Q: What does DFT (r2SCAN) give for Cd3S2O (Cc)?
A: The hole mass (harmonic mean over directions) is 0.410 m_e and the energy of mixing from CdO and CdS in the P63mc structure is 28.32 meV/atom.

Task: estimate the DFT (r2SCAN) result for an ultrathin sheet of InSe (remark: doubtful).
Answer: hole mass (harmonic mean over directions) 3.943 m_e

Q: What does DFT (r2SCAN) give for ordered Cs0.5Rb0.5CaAs (P4mm)?
A: The hole mass (harmonic mean over directions) is 0.984 m_e and the median energy of the optical transitions is 4.192 eV.

Q: What does r²SCAN+D3(BJ)-ATM give for an ultrathin sheet of ordered W0.6Mo0.4SSe (Cm) (1L)?
A: The hole mass (harmonic mean over directions) is 0.477 m_e.

Q: What does r²SCAN+D3(BJ) give for Ga8Te5Se3 (Pm)?
A: The hole mass (harmonic mean over directions) is 0.272 m_e.

Task: estimate the r²SCAN+rVV10 result for ordered Sc2Se0.5S1.5Te (Cm).
Answer: hole mass (harmonic mean over directions) 0.510 m_e and energy of mixing from Sc2Se2Te and Sc2S2Te in the R3m structure 4.956 meV/atom

Task: estimate the r²SCAN+D3(BJ) result for a sheet of MoSSe (Pnnm) (2 layers).
Answer: hole mass (harmonic mean over directions) 1.203 m_e

Q: What does DFT (r2SCAN) give for ordered Zn0.25Hg0.75S0.5Se0.5 (C2) (remark: doubtful: the gap is so narrow that the bands may be inverted)?
A: The hole mass (harmonic mean over directions) is 0.072 m_e.

Task: estimate the r²SCAN+rVV10 result for a sheet of BiRhBr6 (C2) (2 layers) (remark: doubtful).
Answer: hole mass (harmonic mean over directions) 3.863 m_e

Q: What does MGGAC give for ordered As2Te0.5S2.5 (Cm)?
A: The hole mass (harmonic mean over directions) is 0.511 m_e.

Q: What does HLE17 give for VNICl3 (P-1) (remark: doubtful)?
A: The hole mass (harmonic mean over directions) is 1.978 m_e.

Q: What does DFT-PBEsol give for Sr2Sc4S5O3 (Amm2)?
A: The hole mass (harmonic mean over directions) is 0.655 m_e.

Q: What does GAM give for CsAu2P (Cmcm)?
A: The hole mass (harmonic mean over directions) is 0.641 m_e.

Q: What does DFT (LDA) give for Al2AsN (Cm) (remark: doubtful)?
A: The hole mass (harmonic mean over directions) is 0.598 m_e.

Q: What does DFT-PBEsol give for Al3GaSe2S2Te2 (P1) (remark: doubtful)?
A: The hole mass (harmonic mean over directions) is 1.680 m_e.

Q: What does rVV10 give for an ultrathin sheet of CrTe2I (C2/m) (2-layer-thick film) (remark: doubtful)?
A: The hole mass (harmonic mean over directions) is 0.927 m_e.

Q: What does DFT (LDA) give for Sr2ZnO2I2 (I4/mmm)?
A: The hole mass (harmonic mean over directions) is 0.736 m_e.

Q: What does WC give for Li10CuAgO8 (C2/m) (remark: doubtful)?
A: The hole mass (harmonic mean over directions) is 3.919 m_e.

Q: What does SCAN give for ordered KNa0.5Li0.5Te (P-4m2) (remark: doubtful)?
A: The hole mass (harmonic mean over directions) is 0.763 m_e.

Q: What does r²SCAN+D3(BJ)-ATM give for BaAgF5 (P-1) (remark: doubtful)?
A: The hole mass (harmonic mean over directions) is 6.977 m_e.

Q: What does DFT-PBEsol give for fluorite-type MgF2?
A: The hole mass (harmonic mean over directions) is 1.951 m_e, the shear modulus (Hill average) is 38.44 GPa, the Young's modulus (Hill average) is 103.7 GPa, the elastic constant C11 is 282.0 GPa, the elastic constant C12 is 30.52 GPa and the elastic constant C44 is 12.28 GPa.
As measured, MgF2 (P42/mnm) has a shear modulus of 53.9 GPa and a Young's modulus of 137 GPa.

Q: What does DFT (r2SCAN) give for ordered Cs0.5K2.5H2F (C2/m) (remark: doubtful)?
A: The hole mass (harmonic mean over directions) is 1.813 m_e.

Task: estimate the rSCAN result for ordered K0.5Na0.5Ta0.5Nb0.5O3 (Pmmm) (remark: doubtful).
Answer: hole mass (harmonic mean over directions) 1.546 m_e

Task: estimate the DFT (r2SCAN) result for B5P2AsSb2 (C2).
Answer: hole mass (harmonic mean over directions) 0.258 m_e